First-principles data

r2SCAN run on sulvanite Cu3NbS4 (P-43m), temperature: 300, doping: 20 finished: complexity factor with 10²⁰ electrons per cm³ at 300 K = 3.0, ratio of the best axis's peak power factor with electrons at 300 K to the worst axis's at that doping = 1.0, complexity factor with 10²⁰ holes per cm³ at 300 K = 2.7, ratio of the best axis's peak power factor with holes at 300 K to the worst axis's at that doping = 1.0
r2SCAN run on half-Heusler TiPdSn, temperature: 300, doping: 20 finished: complexity factor with 10²⁰ electrons per cm³ at 300 K = 3.1, ratio of the best axis's peak power factor with electrons at 300 K to the worst axis's at that doping = 1.0, complexity factor with 10²⁰ holes per cm³ at 300 K = 2.9, ratio of the best axis's peak power factor with holes at 300 K to the worst axis's at that doping = 1.0